{"compound": "NH3 on 4H-polytype SiC(0001) whose top Si atoms each carry one H", "system": "coverage 1.02 per nm², intact", "method": "RPA+rSE@PBEsol//r²SCAN+rVV10", "remark": "not checked against measurements", "adsorption energy E_ads (negative = exothermic) [eV]": -0.09}
{"compound": "one Y atom on free-standing monolayer 1T-HfSe2 with one Se vacancy in the upper face", "method": "r²SCAN+rVV10", "remark": "this method missed its lab check; may not be converged", "relative energy of the permeation transition state (reference: isolated atom) [eV]": -2.03, "E_f of the penetration transition state (μ_Y = bulk Y) [eV]": 2.31, "transition-state energy for passing through the sheet, relative to an adatom on the pristine sheet [eV]": 2.16}
{"compound": "non-crystalline In–Ga–Zn oxide with [In]:[Ga]:[Zn] = 3:1:2", "system": "O atom (bonded to 2 In and 1 Ga; 2.83 Å from the defect) at an O vacancy (charge 0; the missing O was bonded to 1 In, 1 Ga and 2 Zn; nearest metals In at 1.4 Å, Zn at 1.8 Å, Zn at 2.6 Å, Ga at 3.0 Å and Ga at 3.6 Å)", "method": "HSE06 on r²SCAN geometries", "remark": "such values missed their lab check; a learned potential made the glass", "C_Q (e²qQ/h) of ¹⁷O [MHz]": 4.30}
{"compound": "zinc-blende aluminum arsenide", "space_group": "F-43m", "system": "interstitial Mo", "method": "r²SCAN", "Mo–Al nearest-neighbour bond length for charge +2 [Å]": 2.56, "Mo–Al nearest-neighbour bond length for charge +1 [Å]": 2.53, "Mo–Al nearest-neighbour bond length for charge 0 [Å]": 2.52}
{"compound": "atomic H adsorbed on Si(110), with one H on each top Si atom", "system": "coverage 0.80 per nm², reacted: H2 (with H from the surface, unbound)", "method": "ωB97M-V//r²SCAN+rVV10", "remark": "not checked against measurements; other products may be lower", "E_ads for reactive adsorption from the gas phase (negative if exothermic) [eV]": -1.03}
{"compound": "HfO2", "space_group": "Pca21", "system": "F on O's site next to N on O's site, charge +2, at a 3-fold site of O, C1 symmetry, atom: the defect's F, with 3 Hf and 2 O as neighbours", "method": "r²SCAN", "on-site IFC along the stiffest principal axis (rest of the lattice fixed) [eV/Å²]": 13.1, "second-largest eigenvalue of the single-atom Hessian (all other atoms frozen) [eV/Å²]": 6.89, "smallest eigenvalue of the on-site force-constant matrix with all other atoms held fixed [eV/Å²]": 4.17}
{"compound": "Sr-doped polar orthorhombic HfO2 (Pca2₁) with Sr on 3.12% of cation sites and charge-compensating vacancies on 1.56% of O sites", "system": "(001) film at +1% biaxial strain, one quasi-random Hf31SrO63 cell, uniform polarization reversal with the polar and spacer layers swapping roles", "method": "r²SCAN", "remark": "the same calculation in r2SCAN+rVV10 missed its lab check; real films switch at far lower fields", "intrinsic Ec from the steepest slope of the path (forward) [MV/cm]": 19.6, "intrinsic coercive field for backward switching, from the steepest slope of the energy path [MV/cm]": 15.1}
{"compound": "dissociation of adsorbed CH3C(CH2)N into adsorbed CH3CN and CH2 on the Si-terminated CoSi2(111) surface", "method": "optB88-vdW//rev-vdW-DF2", "remark": "the same calculation in rev-vdW-DF2 missed its lab check", "forward barrier Ea,fwd, referenced to the adsorbed reactant [eV]": 1.67}
{"compound": "dissociation of adsorbed Al(CH3)F into adsorbed AlF and CH3 on the Al-terminated Al3Ta(110) surface", "method": "harmonic transition-state theory on rev-vdW-DF2", "remark": "this method missed its lab check on barriers; the saddle has no imaginary mode on a rigid slab", "200 °C forward rate constant, log10(k/s⁻¹)": 3.7, "300 °C forward rate constant, log10(k/s⁻¹)": 5.4, "400 °C forward rate constant, log10(k/s⁻¹)": 6.5, "log10 kb (s⁻¹ per site, unit coverages) at 300 °C": 11.4}
{"compound": "gaseous Ir(OH)", "system": "name: hydroxoiridium", "method": "ωB97X-D3(BJ)", "Ir-O internuclear distance [Å]": 1.865}
{"compound": "non-crystalline In–Ga–Zn oxide with [In]:[Ga]:[Zn] = 1:1:4", "system": "O atom (neighbours Zn at 2.01 Å (which has 4 O), Zn at 2.02 Å (4 O), Zn at 2.05 Å (4 O), Zn at 2.07 Å (4 O); 1.93 Å from the defect) at an O vacancy (charge +2; the missing O was bonded to 4 Zn; nearest metals Zn at 2.0 Å, Zn at 2.1 Å, Zn at 2.2 Å, Zn at 2.8 Å and Zn at 3.3 Å)", "method": "LAK ΔSCF on r²SCAN geometries", "remark": "not checked against measurements; a learned potential made the glass; without the cell's charged background, about 0.2 eV higher per unit of positive charge", "O 1s core-level binding energy shift relative to the O average in the defect-free film [eV]": -0.06}
{"compound": "non-crystalline In–Ga–Zn oxide with [In]:[Ga]:[Zn] = 1:3:2", "system": "Ga atom (with a share of the trapped electrons; neighbours O at 1.90, 1.91 and 1.95 Å; nearest metal Zn at 2.36 Å; 3.81 Å from the defect) at an O vacancy holding one H (charge -1; as H on metal; the missing O was bonded to 2 In, 1 Ga and 1 Zn; nearest metals Ga at 1.8 Å, In at 1.9 Å, Zn at 2.6 Å, In at 3.0 Å and Ga at 3.6 Å)", "method": "r²SCAN", "remark": "such values missed their lab check; a learned potential made the glass; it may ionize in a larger cell; metals trap two of the electrons, and in HSE06 such forms are almost never as stable as charge +1", "gallium-71 quadrupolar coupling C_Q [MHz]": -22.1, "asymmetry parameter η of the electric field gradient tensor": 0.86}
{"compound": "AlMe2Cl adsorbed on fluorinated wurtzite ZnO(10-10), with 11.9 F per nm²", "system": "coverage 0.75 per nm², intact", "method": "RPA+rSE@PBEsol//r²SCAN+rVV10", "remark": "not checked against measurements; counts from the monomer, though the vapour can be largely dimers; the surface is metastable, as it has a lower form; at best metastable, as a reacted form is lower in r2SCAN+rVV10; a bond of the surface opens", "adsorption energy E_ads (negative = exothermic) [eV]": -1.87}
{"compound": "monoclinic arsenic selenide", "space_group": "C2/m", "system": "substitutional B impurity at the As site, on the 4i site with 6 Se neighbours at a mean 2.69 Å", "method": "HSE", "remark": "a further charge may be stable; a charge may not be stable; this method missed its lab check", "maximum stable charge state, q_max [e]": 0.00, "minimum stable charge state [e]": -2}
{"compound": "a 6-atom Ir cluster on α-cristobalite SiO2(101) with 4.9 F per nm²", "system": "unreacted with the surface", "method": "GGA-PBEsol", "remark": "the same calculation in r2SCAN+rVV10 missed its lab check; rests on an intact structure that is metastable against reacting with the surface; the flat form isn't level", "energy of the heaped or upright form less the flat-lying form [eV]": -1.18}
{"compound": "HfO2 in the polar orthorhombic phase (space group Pca2_1, No. 29) with uncompensated V_O on 3.12% of O sites", "system": "(111) film at +2% biaxial strain, Hf32O62 cell, single domain, axis 1 the long one and 3 along the polarization as counted from fluorite", "method": "r²SCAN", "remark": "not checked against measurements", "elastic modulus C11 [GPa]": 302, "elastic modulus C22 [GPa]": 380, "elastic modulus C33 [GPa]": 368, "elastic modulus C23 [GPa]": 111, "elastic modulus C13 [GPa]": 75, "elastic modulus C12 [GPa]": 105}
{"compound": "a regular O atom near the interface of amorphous Al2O3 on amorphous InGaZn4O7", "system": "6.7 Å into the amorphous InGaZn4O7 from interface 2, total charge +1, reaction: O-H → H on another O, sought towards the channel's middle", "method": "r²SCAN + transition-state theory with a kT/h prefactor", "remark": "one path at one site in one model; the products have a lower arrangement; not checked against measurements", "common logarithm of the zero-point-corrected back-reaction rate in s⁻¹ at 125 °C": 7.3, "common logarithm of the zero-point-corrected back-reaction rate in s⁻¹ at 400 °C": 9.8}
{"compound": "Si–Si bond rupture in aqueous medium with F⁻ as the etching species (silicon represented by the cluster Si(OH)2F–SiH3)", "system": "3 further explicit waters, etchant at 1 mol/L, associative path", "method": "ωB97M-V/SMD//B3LYP-D4", "remark": "this method missed its lab check", "largest free energy barrier at 25 °C measured from the reactants or any preceding minimum [kJ/mol]": 50.4, "log₁₀(k_TST/s⁻¹) per bond (25 °C, [etchant] = 1 M)": 4.0, "log_10 of the per-bond second-order Eyring rate constant (M⁻¹ s⁻¹) at 25 °C in the dilute limit": 4.2}
{"compound": "I⁺ fragment ion production via e⁻ + SiBrI3 → SiBrI2 + I⁺ + 2e⁻ in the gas phase", "method": "CCSD(T)//ωB97X-D3(BJ)", "remark": "not checked against measurements", "reaction threshold energy from thermochemistry at 0 K [eV]": 13.05}
{"compound": "bare Cu(111) surface", "system": "Br atom (bonded to Al, and to 3 Cu of the surface) of intact adsorbed AlBr3, coverage 1.14 per nm²", "method": "r²SCAN ΔSCF on r²SCAN+rVV10 geometries", "remark": "its lab check passed, but had no case like this", "Br 3d5/2 XPS peak position on a Fermi-referenced binding-energy scale calibrated with one measured line [eV]": 69.02}
{"compound": "Li and V co-doped wurtzite AlN (4.17% and 4.17% of cation sites, respectively)", "system": "stress-free, one quasi-random Al44Li2V2N48 cell", "method": "r²SCAN+rVV10", "effective CN of N": 3.9, "mean bond distance of N to its bonded neighbours [Å]": 1.887}
{"compound": "Si-site-doped SiGe (F-43m) with 7.3×10²⁰ Pb atoms per cm³ (3.12% of that sublattice)", "system": "ordered alloy, periodic array of neutral dopants, at the undoped r2SCAN lattice, no spin-orbit coupling", "method": "r²SCAN", "remark": "the same calculation in HSE06 missed its lab check", "computed bandgap shift upon doping, measured between the host-like band edges [eV]": -0.064}
{"compound": "bilayer α-In2Se3 with AbBcA BaCcB stacking (tetrahedral sides facing away from each other)", "system": "at +2% biaxial strain, sites lettered from the bottom, anions in capitals", "method": "LDA", "remark": "not checked against measurements", "valence band maximum with respect to the top-surface vacuum level [eV]": -5.094, "conduction-band minimum (CBM) measured from the upper-surface vacuum level [eV]": -4.842}
{"compound": "SnCl3 + rearranged O2CH⁺ + 2e⁻ channel in the electron ionization of gas-phase SnCl3(O2CH)", "method": "r²SCAN-D4//ωB97X-D3(BJ)", "remark": "not checked against measurements", "reaction threshold energy from thermochemistry at 0 K [eV]": 11.08}